Computed values

We ran DFT (PBEsol) on Ca2MgO3(001) surface (space group No. 71) (14.6 Å thin film) and found that its ionization potential is 3.43 eV.

We ran DFT (PBEsol) on the (100) surface of Cs2PbF2Cl2 (space group I4/mmm) (12.2 Å film) and found that its ionization potential is 4.95 eV.

We ran r2SCAN meta-GGA on Cd5ZnSe6(10-10) surface (space group No. 157) (6.4 Å thin film) and found that its ionization potential is 6.01 eV.

We ran MGGAC on Ti2PtSi2(100) surface (space group No. 127) (6.2 Å thin film) and found that its ionization potential is 4.12 eV.

We ran DFT-LDA on an ultrathin sheet of AgBSe2 and found that its ionization potential is 5.63 eV.

When the (11-20) surface of GaAl3N2P2 (space group P3m1) (3.5 Å film) is calculated with HSE06 hybrid DFT, the ionization potential is 6.41 eV.

We ran HSE06 hybrid DFT on Li2SrAg2P2(10-11) surface (space group No. 166) (3.7 Å thin film) and found that its ionization potential is 3.28 eV.

When Cs2NbSeCl5(100) surface (space group No. 107) (14.6 Å thin film) is calculated with HSE06 hybrid DFT, the ionization potential is 6.95 eV.